Simulation summary

With r2SCAN+rVV10 with HSE06 band edges, we obtain for CdO (100) on top of SiO2 (001) [P43212] a ΔE_v (CdO relative to SiO2) of 2.64 eV and a ΔE_c (CdO relative to SiO2) of -4.07 eV.

Calculations on NaCl (100) on top of AlGaAs2 (001) [zincblende (100)] with r2SCAN+rVV10 with HSE06 band edges yield a ΔE_v (NaCl relative to AlGaAs2) of -3.46 eV and a ΔE_c (NaCl relative to AlGaAs2) of 1.47 eV.

Calculations on RbTmO2 (10-14) on top of LaScO3 (111) with r2SCAN+rVV10 with HSE06 band edges (remark: 4f levels left out) yield a ΔE_v (RbTmO2 relative to LaScO3) of 0.126 eV and a ΔE_c (RbTmO2 relative to LaScO3) of -0.596 eV.

Calculations on MgO (100) on top of RbYS2 (0001) with r2SCAN+rVV10 with HSE06 band edges yield a ΔE_v (MgO relative to RbYS2) of -3.92 eV and a ΔE_c (MgO relative to RbYS2) of -0.445 eV.

Calculations on TeO3 (0001) on top of MoSe2 (0001) with r2SCAN+rVV10 with HSE06 band edges yield a ΔE_v (TeO3 relative to MoSe2) of -2.93 eV and a ΔE_c (TeO3 relative to MoSe2) of -1.19 eV.

Calculations on Ca3SnO (100) on top of Ag2SiS3 (001) with r2SCAN+rVV10 with HSE06 band edges yield a ΔE_v (Ca3SnO relative to Ag2SiS3) of 3.31 eV and a ΔE_c (Ca3SnO relative to Ag2SiS3) of 1.04 eV.

With r2SCAN+rVV10 with HSE06 band edges, we obtain for BaZnO2 (10-10) on top of WSe2 (0001) a ΔE_v (BaZnO2 relative to WSe2) of -0.862 eV and a ΔE_c (BaZnO2 relative to WSe2) of 1.70 eV.

With r2SCAN+rVV10 with HSE06 band edges, we obtain for F-43m BeS(110) on F-43m GaP(110) a ΔE_v (BeS relative to GaP) of -1.41 eV and a ΔE_c (BeS relative to GaP) of 0.457 eV.

With r2SCAN+rVV10 with HSE06 band edges, we obtain for Ta3N5 (110) on top of BiGaO3 (001) a ΔE_v (Ta3N5 relative to BiGaO3) of 0.690 eV and a ΔE_c (Ta3N5 relative to BiGaO3) of -0.0156 eV.

Calculations on CsCl (110) on top of TlSe (110) with r2SCAN+rVV10 with HSE06 band edges yield a ΔE_v (CsCl relative to TlSe) of -2.93 eV and a ΔE_c (CsCl relative to TlSe) of 3.14 eV.

With r2SCAN+rVV10 with HSE06 band edges, we obtain for YVO4 (100) on top of Cs2SnCl6 (111) a ΔE_v (YVO4 relative to Cs2SnCl6) of 0.0775 eV and a ΔE_c (YVO4 relative to Cs2SnCl6) of 0.612 eV.

Calculations on PrScO3 (101) on top of Ge (100), lattice match 3 with r2SCAN+rVV10 with HSE06 band edges (remark: 4f levels left out) yield a ΔE_v (PrScO3 relative to Ge) of -3.10 eV and a ΔE_c (PrScO3 relative to Ge) of 2.29 eV.